HfO2 in Pca21, Mn migration by the interstitial mechanism, path: the lowest for long-range travel along one line, charge 0 / HSE06 (remark: a change of spin could lower the barrier; a rival form or path lies close; the supercell may bias an open shell's anisotropy; not checked against measurements) / slope of the migration barrier with tensile biaxial strain in the (001) plane: -172 meV/% / slope of the migration barrier with tensile strain under uniaxial stress along [100]: -64 meV/%
otherwise H-saturated 4H-SiC(0001), reaction C3H8(g) → CH(CH3)2* + H* (dissociative adsorption) at two neighbouring top atoms (bare Si and bare Si), 0.98 nm² cell / r2SCAN+rVV10 / length of the new C-Si bond in the product: 1.94 Å / length of the new H-Si bond in the product: 1.49 Å
hydrolytic cleavage of the germanium–silicon bond of the SiGe model compound Ge(SiH₃)(OH)₂-SiH₃ facilitated by aqueous NH₃, 3 further explicit waters, etchant at 1 mol/L, associative path / r2SCAN-D4/SMD//B3LYP-D4 (remark: this method missed its lab check; ωB97M-V's barriers for Ge and SiGe are far above those from measured etch rates) / Gibbs energy barrier at 25 °C (largest rise from the reactants or any minimum reached first): 100.9 kJ/mol / log10 of the Eyring rate per bond in s⁻¹ (25 °C, 1 mol/L of etchant): -4.9
2H-tungsten diselenide in P6₃/mmc, W-site Sb / DD-RSH-CAM / distance from the Sb atom to its nearest neighbour, Se (charge 0): 2.61 Å / displacement of the Sb atom from the lattice site (charge 0): 0.29 Å / distance from the Sb atom to its nearest neighbour, Se (charge -1): 2.62 Å / displacement of the Sb atom from the lattice site (charge -1): 0.28 Å / distance from the Sb atom to its nearest neighbour, Se (charge -2): 2.66 Å / displacement of the Sb atom from the lattice site (charge -2): 0.17 Å
the gas-phase addition RuO4 + SiH4 → RuO2(SiH3O)(OH) / transition-state theory with Eckart tunneling on PBE0-D3(BJ)//ωB97X-D3(BJ) (remark: not checked against measurements; may be far slower at low pressure) / log10 of the rate constant in cm³ molecule⁻¹ s⁻¹ (100 °C, high-pressure limit): -15.4 / log10 of the rate constant in cm³ molecule⁻¹ s⁻¹ (200 °C, high-pressure limit): -14.7 / log10 of the rate constant in cm³ molecule⁻¹ s⁻¹ (300 °C, high-pressure limit): -14.3 / log10 of the rate constant in cm³ molecule⁻¹ s⁻¹ (400 °C, high-pressure limit): -13.9
one Pt atom on free-standing monolayer 1H-MoSe2 with two Se vacancies, one in each face and as close as they can be / rev-vdW-DF2 on r2SCAN+rVV10 geometries (remark: not checked against measurements; the top is a crossing of two electronic states; leaving the opening costs more) / barrier to pass through the sheet from where it lands: 1.43 eV
orthorhombic NbRh in Pmma, r2SCAN structure, axes b < c < a / r2SCAN + spin-orbit coupling + Boltzmann transport with a constant relaxation time (remark: the same calculation in r2SCAN missed its lab check on Hall coefficients for a constant mean free path) / ordinary weak-field Hall coefficient at 295 K (negative if electron-like) (field along a): 0.949 ×10⁻¹⁰ m³/C / ordinary weak-field Hall coefficient at 295 K (negative if electron-like) (field along b): 1.99 ×10⁻¹⁰ m³/C / ordinary weak-field Hall coefficient at 295 K (negative if electron-like) (field along c): 1.54 ×10⁻¹⁰ m³/C / ordinary weak-field Hall coefficient at 295 K (negative if electron-like) (averaged over directions): 1.50 ×10⁻¹⁰ m³/C
two-dimensional CuInP₂S₆ monolayer of the CuInP₂S₆ type, at +4% biaxial strain, relaxed from a polar start, dipole pointing up / LDA (remark: the same calculation in r2SCAN+rVV10 missed its lab check) / height of the mobile cation above the layer's middle: 1.348 Å
c-silicon, substitutional La / HSE06 / distance from the La atom to its nearest neighbour, Si (charge +1): 2.79 Å / displacement of the La atom from the lattice site (charge +1): 1.12 Å / distance from the La atom to its nearest neighbour, Si (charge 0): 2.89 Å / displacement of the La atom from the lattice site (charge 0): 1.13 Å / distance from the La atom to its nearest neighbour, Si (charge -1): 2.82 Å / displacement of the La atom from the lattice site (charge -1): 1.15 Å
F-43m SiGe host with thallium incorporated at 3.12% of the germanium lattice positions (7.3×10²⁰ cm⁻³), ordered alloy, periodic array of neutral dopants, at the undoped r2SCAN lattice, no spin-orbit coupling / HSE06 on r2SCAN geometries (remark: not checked against measurements) / band velocity relative to the undoped band's (corrected for the array's band folding, at the Fermi surface): 0.99 / spectral weight kept by the unfolded band (at the Fermi surface): 77 % / share of the band on Tl (at the Fermi surface): 8.1 % / share of the band on the replaced atom before doping (at the Fermi surface): 1.9 %
zinc-blende gallium arsenide, As-site Br, with the pure elements as reservoirs / HSE06 (remark: not converged with the cell's size; not checked against measurements) / formation energy with Fermi level at valence band top (charge +1): 1.14 eV
Pt(CH₂CHCH₂)₂–purge–SiH₃CH₃–purge sequence for thermal ALD of PtSi on the Si-terminated PtSi(011) substrate (lattice constants b < a < c), doses: 10 Pa for 2 s then 100 Pa for 10 s, with 5 s purges / a mean-field microkinetic model on rev-vdW-DF2 (worse than guessing on published processes) (remark: this model missed its lab check; growth from the precursor alone may be false; the model has no sink for the precursor's carbon, so any that stays limits growth; saturation is unsure, as dense layers rebuild the surface; no growth of PtSi, with solid C favoured; that may be false, as this functional puts deposition too far uphill) / net Pt growth per cycle (100 °C): 0.00 atoms/nm² / net Si growth per cycle (100 °C): 0.00 atoms/nm² / net Pt growth per cycle (400 °C): 0.073 atoms/nm² / net Si growth per cycle (400 °C): 0.073 atoms/nm²